DFT results

compound & symmetry & system & functional & remark & result \\
\hline
Co1 Ni10 Pd1 & Imm2, #44 & - & BEEF-vdW & - & density of states within about 0.4 eV of the Fermi energy 1.517 states/eV per atom; spin polarization around the Fermi energy -72.02 %; maximum atom-resolved spin moment 1.790 μB \\
Ni1 Pd1 Sn1 Zr1 & F-43m, #216 & Nb substituting for Zr, 1 out of 8 & DFT (r2SCAN) & - & density of states within about 0.4 eV of the Fermi energy 0.464 states/eV per atom \\
N2 Sc3 Sn2 Zr1 & P3m1, #156 & Mo substituting for Zr, 1 out of 4 & DFT-PBEsol & - & density of states within about 0.4 eV of the Fermi energy 0.397 states/eV per atom \\
C15 NbCr2 & - & Na substituting for Nb, 1 out of 8 & hybrid DFT (HSE06) & - & density of states within about 0.4 eV of the Fermi energy 0.485 states/eV per atom \\
YPtSi & Pnma & neutral Y interstitial, 24-atom cell & TPSS & - & density of states within about 0.4 eV of the Fermi energy 0.412 states/eV per atom \\
C2 Ca1 Ru2 & I4/mmm, #139 & neutral Ca antisite on the Ru site, supercell size: 25 atoms & DFT (r2SCAN) & - & density of states within about 0.4 eV of the Fermi energy 0.349 states/eV per atom \\
Mo1 Nb1 S8 Ta2 & Pmm2, #25 & neutral vacancy on the S sublattice (next to 2 Nb and 1 Ta), supercell size: 24 atoms & rVV10 & - & density of states within about 0.4 eV of the Fermi energy 0.454 states/eV per atom \\
La2Au4GaSi3 & C222 & In substituting for Si (4-fold site), 1 in 9 & DFT (r2SCAN) & - & density of states within about 0.4 eV of the Fermi energy 0.331 states/eV per atom \\
Al1 Co2 Cu2 & R-3m, #166 & Ga substituting for Al, 1 out of 7 & vdW-DF2 & doubtful: the cells may be in different spin or electronic states, so their differences needn't come from the stated change & density of states within about 0.4 eV of the Fermi energy 0.931 states/eV per atom; total spin moment per cell 13.01 μB \\
ZrNbTe4 & C2/m & neutral Zr vacancy, 36-atom cell & DFT (r2SCAN) & - & density of states within about 0.4 eV of the Fermi energy 0.453 states/eV per atom \\
C2 Ge1 Ti4 Zn1 & P-6m2, #187 & B substituting for C, 1 out of 8 & DFT (r2SCAN) & - & density of states within about 0.4 eV of the Fermi energy 0.481 states/eV per atom \\
Rh4 Sc4 Y5 & I4/m, #87 & - & DFT-PBEsol & - & density of states within about 0.4 eV of the Fermi energy 1.069 states/eV per atom; Voigt–Reuss–Hill shear modulus 16.26 GPa; polycrystalline Young's modulus (Hill) 45.69 GPa; elastic stiffness constant C11 96.17 GPa; elastic stiffness constant C12 62.73 GPa; elastic stiffness constant C13 78.91 GPa \\